DFT results

wurtzite BeO (P63mc), interstitial K by DFT-HSE06 (remark: a lower state may be missing; the carriers may be the host's own; this method missed its lab check on levels) -> zero phonon line (hole capture at charge 0) 6.92 eV, relaxation energy (hole capture at charge 0) 2.16 eV, mean phonon energy (hole capture at charge 0) 100 meV, lower bound on the Huang Rhys factor (hole capture at charge 0) 21.6, classical barrier to nonradiative capture (hole capture at charge 0) 2.63 eV, emission peak if radiative (hole capture at charge 0) 4.76 eV
C-type Dy₂O₃, rhenium replacing dysprosium, 8a site, CN = 6 (O), d_avg = 2.28 Å by DFT-HSE06 -> zero phonon line (electron capture at charge +2) 3.11 eV, relaxation energy (electron capture at charge +2) 0.98 eV, mean phonon energy (electron capture at charge +2) 78 meV, lower bound on the Huang Rhys factor (electron capture at charge +2) 12.7, classical barrier to nonradiative capture (electron capture at charge +2) 1.15 eV, emission peak if radiative (electron capture at charge +2) 2.12 eV
tetragonal PbTiO3 (P4mm), Mn on Ti's site by r²SCAN with HSE06 band edges (remark: this method missed its lab check on levels) -> zero phonon line (electron capture at charge 0) 1.63 eV, relaxation energy (electron capture at charge 0) 1.19 eV, classical barrier to nonradiative capture (electron capture at charge 0) 0.04 eV
CdI2-type HfS₂, cobalt interstitial by DFT-HSE06 (remark: a lower state may be missing; this method missed its lab check on levels) -> zero phonon line (hole capture at charge +1) 0.97 eV, relaxation energy (hole capture at charge +1) 0.45 eV, mean phonon energy (hole capture at charge +1) 24 meV, lower bound on the Huang Rhys factor (hole capture at charge +1) 19.0, classical barrier to nonradiative capture (hole capture at charge +1) 0.15 eV, emission peak if radiative (hole capture at charge +1) 0.52 eV
MgAl2O4 spinel (Fd-3m), Re on Al's site by r²SCAN with HSE06 band edges -> zero phonon line (hole capture at charge 0) 4.64 eV, relaxation energy (hole capture at charge 0) 1.17 eV, mean phonon energy (hole capture at charge 0) 82 meV, lower bound on the Huang Rhys factor (hole capture at charge 0) 14.3, classical barrier to nonradiative capture (hole capture at charge 0) 2.58 eV, emission width at 300 K (hole capture at charge 0) 0.76 eV
MgZnO₂ (Pmc2₁), lithium replacing magnesium, ordered alloy by DFT-HSE06 (remark: a lower state may be missing; not checked against measurements) -> zero phonon line (electron capture at charge 0) 3.08 eV, relaxation energy (electron capture at charge 0) 0.94 eV, mean phonon energy (electron capture at charge 0) 53 meV, lower bound on the Huang Rhys factor (electron capture at charge 0) 17.9, classical barrier to nonradiative capture (electron capture at charge 0) 1.21 eV, emission peak if radiative (electron capture at charge 0) 2.14 eV
sphalerite (ZnS), carbon interstitial by r²SCAN with HSE06 band edges (remark: a lower state may be missing) -> zero phonon line (electron capture at charge +1) 1.99 eV, relaxation energy (electron capture at charge +1) 0.60 eV, mean phonon energy (electron capture at charge +1) 49 meV, lower bound on the Huang Rhys factor (electron capture at charge +1) 12.2, classical barrier to nonradiative capture (electron capture at charge +1) 0.82 eV, emission width at 300 K (electron capture at charge +1) 0.47 eV
HfZrO4 (Cmmm), Pd on Hf's site by DD-RSH-CAM (remark: a charge may not be stable) -> zero phonon line (electron capture at charge -1) 3.82 eV, relaxation energy (electron capture at charge -1) 1.50 eV, mean phonon energy (electron capture at charge -1) 76 meV, lower bound on the Huang Rhys factor (electron capture at charge -1) 19.6, classical barrier to nonradiative capture (electron capture at charge -1) 0.90 eV, emission peak if radiative (electron capture at charge -1) 2.32 eV
Si2CN4 (Aea2), Ni on Si's site by DFT-HSE06 (remark: this method missed its lab check on levels) -> zero phonon line (electron capture at charge -1) 3.25 eV, relaxation energy (electron capture at charge -1) 0.87 eV, mean phonon energy (electron capture at charge -1) 113 meV, classical barrier to nonradiative capture (electron capture at charge -1) 1.63 eV, emission peak if radiative (electron capture at charge -1) 2.38 eV, emission width at 300 K (electron capture at charge -1) 0.75 eV
Al₄Sb₃As (P4̄3m), germanium replacing aluminum, ordered alloy by DFT-HSE06 (remark: a lower state may be missing; a charge may not be stable; this method missed its lab check on levels) -> zero phonon line (hole capture at charge 0) 1.20 eV, relaxation energy (hole capture at charge 0) 0.16 eV, mean phonon energy (hole capture at charge 0) 26 meV, lower bound on the Huang Rhys factor (hole capture at charge 0) 6.1, classical barrier to nonradiative capture (hole capture at charge 0) 1.76 eV, emission peak if radiative (hole capture at charge 0) 1.05 eV
alpha-As₂Se₃, erbium replacing arsenic, 4e Wyckoff site, 3 Se neighbours, mean distance 2.42 Å by r²SCAN+rVV10 with HSE06 band edges (remark: a lower state may be missing) -> zero phonon line (electron capture at charge +2) 1.49 eV
3R-MoS2 (R3m), I on S's site, on the 3a site with 3 Mo neighbours at a mean 2.40 Å by DFT-HSE06 (remark: this method missed its lab check on levels) -> zero phonon line (hole capture at charge 0) 0.93 eV, relaxation energy (hole capture at charge 0) 0.11 eV, mean phonon energy (hole capture at charge 0) 31 meV, lower bound on the Huang Rhys factor (hole capture at charge 0) 3.5, classical barrier to nonradiative capture (hole capture at charge 0) 1.56 eV, emission peak if radiative (hole capture at charge 0) 0.82 eV
YAl3N4 (Cm), vanadium (V, which isn't a vacancy) on Y's site, an ordered alloy by DD-RSH-CAM (remark: this method missed its lab check on levels) -> zero phonon line (hole capture at charge 0) 2.41 eV, relaxation energy (hole capture at charge 0) 0.87 eV, mean phonon energy (hole capture at charge 0) 87 meV, lower bound on the Huang Rhys factor (hole capture at charge 0) 9.9, classical barrier to nonradiative capture (hole capture at charge 0) 0.69 eV, emission peak if radiative (hole capture at charge 0) 1.55 eV
GaAlSb2 (P-4m2), interstitial Ti, an ordered alloy by r²SCAN+rVV10 with HSE06 band edges (remark: a lower state may be missing; a charge may not be stable) -> zero phonon line (electron capture at charge +2) 0.91 eV, relaxation energy (electron capture at charge +2) 0.06 eV, emission width at 300 K (electron capture at charge +2) 0.13 eV
Ge₄Se₃S (P1̄), titanium replacing germanium, ordered alloy, Wyckoff 2i, site coordination 1 S + 2 Se, d_avg = 2.53 Å by DD-RSH-CAM (remark: this method missed its lab check on levels) -> zero phonon line (electron capture at charge +1) 0.87 eV
Ga₃AlP₄ (P4̄3m), zirconium replacing aluminum, ordered alloy by DD-RSH-CAM (remark: this method missed its lab check on levels) -> zero phonon line (hole capture at charge 0) 1.53 eV, relaxation energy (hole capture at charge 0) 0.11 eV, emission peak if radiative (hole capture at charge 0) 1.42 eV, emission width at 300 K (hole capture at charge 0) 0.18 eV
luzonite Ga₃AlAs₄ (P4̄3m), oxygen replacing arsenic, ordered alloy by r²SCAN with HSE06 band edges (remark: this method missed its lab check on levels) -> zero phonon line (hole capture at charge -1) 0.96 eV, relaxation energy (hole capture at charge -1) 0.77 eV, mean phonon energy (hole capture at charge -1) 16 meV, lower bound on the Huang Rhys factor (hole capture at charge -1) 48.9, classical barrier to nonradiative capture (hole capture at charge -1) 0.01 eV
Aurivillius-phase SrBi2Ta2O9 (Cmc21), Mo on Ta's site by r²SCAN with HSE06 band edges -> zero phonon line (hole capture at charge 0) 2.66 eV, relaxation energy (hole capture at charge 0) 0.84 eV, mean phonon energy (hole capture at charge 0) 84 meV, lower bound on the Huang Rhys factor (hole capture at charge 0) 10.0, classical barrier to nonradiative capture (hole capture at charge 0) 0.99 eV, emission width at 300 K (hole capture at charge 0) 0.65 eV
MgZnSe2 (P-4m2), Pb on Zn's site, an ordered alloy by DFT-HSE06 -> zero phonon line (electron capture at charge +1) 1.88 eV, relaxation energy (electron capture at charge +1) 0.38 eV, mean phonon energy (electron capture at charge +1) 27 meV, lower bound on the Huang Rhys factor (electron capture at charge +1) 14.2, classical barrier to nonradiative capture (electron capture at charge +1) 1.47 eV, emission peak if radiative (electron capture at charge +1) 1.50 eV
MgZn3Se4 (P-43m), Ir on Zn's site, an ordered alloy by DD-RSH-CAM -> zero phonon line (electron capture at charge +1) 2.42 eV, relaxation energy (electron capture at charge +1) 0.47 eV, mean phonon energy (electron capture at charge +1) 24 meV, lower bound on the Huang Rhys factor (electron capture at charge +1) 19.5, classical barrier to nonradiative capture (electron capture at charge +1) 2.00 eV, emission peak if radiative (electron capture at charge +1) 1.94 eV
tetragonal BaTiO3 (P4mm), vanadium (V, which isn't a vacancy) on Ti's site by r²SCAN with HSE06 band edges (remark: the perfect host is probably unstable at 0 K; this method missed its lab check on levels) -> zero phonon line (hole capture at charge 0) 2.30 eV, relaxation energy (hole capture at charge 0) 1.00 eV, mean phonon energy (hole capture at charge 0) 70 meV, lower bound on the Huang Rhys factor (hole capture at charge 0) 14.2, classical barrier to nonradiative capture (hole capture at charge 0) 0.42 eV, emission width at 300 K (hole capture at charge 0) 0.67 eV
InAl₃P₄ (P4̄3m), cobalt replacing aluminum, ordered alloy by DFT-HSE06 (remark: this method missed its lab check on levels) -> zero phonon line (electron capture at charge 0) 2.03 eV, relaxation energy (electron capture at charge 0) 0.18 eV, mean phonon energy (electron capture at charge 0) 35 meV, lower bound on the Huang Rhys factor (electron capture at charge 0) 5.1, classical barrier to nonradiative capture (electron capture at charge 0) 4.80 eV, emission peak if radiative (electron capture at charge 0) 1.85 eV
cubic La₂O₃ (Ia3̄), silver replacing lanthanum, substitutional on Wyckoff letter d (multiplicity 24), surrounded by 6 oxygen atoms averaging 2.45 Å away by r²SCAN with HSE06 band edges (remark: a charge may not be stable) -> zero phonon line (electron capture at charge -1) 3.02 eV, relaxation energy (electron capture at charge -1) 1.26 eV, mean phonon energy (electron capture at charge -1) 48 meV, lower bound on the Huang Rhys factor (electron capture at charge -1) 26.1, classical barrier to nonradiative capture (electron capture at charge -1) 0.62 eV, emission width at 300 K (electron capture at charge -1) 0.68 eV
Zn₄SeS₃ (P4̄3m), cobalt replacing zinc, ordered alloy by DFT-HSE06 (remark: this method missed its lab check on levels) -> zero phonon line (hole capture at charge -1) 2.82 eV, relaxation energy (hole capture at charge -1) 0.29 eV, mean phonon energy (hole capture at charge -1) 26 meV, lower bound on the Huang Rhys factor (hole capture at charge -1) 11.4, classical barrier to nonradiative capture (hole capture at charge -1) 5.45 eV, emission peak if radiative (hole capture at charge -1) 2.52 eV